Simulation summary

Hf6Ru5Rh [Immm] by DFT-r2SCAN => states at the Fermi level per eV per atom of its element (Hf 5d) 0.30, states at the Fermi level per eV per atom of its element (Ru 4d) 0.31, states at the Fermi level per eV per atom of its element (Rh 4d) 0.56
IrB [P-6m2] by DFT-r2SCAN => volume 11 Å³/atom
Au2BiTe [R-3m] by r2SCAN+rVV10 => states at the Fermi level per eV per atom of its element (Au 5d) 0.14, states at the Fermi level per eV per atom of its element (Bi 6s) 0.031, states at the Fermi level per eV per atom of its element (Bi 6p) 0.61, states at the Fermi level per eV per atom of its element (Te 5s) 0.021, states at the Fermi level per eV per atom of its element (Te 5p) 0.73
Sr2PdAg3Ga4 [P-4m2] by DFT-r2SCAN => shear modulus 18.7 GPa, Young's modulus 51.1 GPa, Poisson ratio 0.37, density 6.87 g/cm³, hydrostatic bulk modulus 63.7 GPa, universal anisotropy index 1.8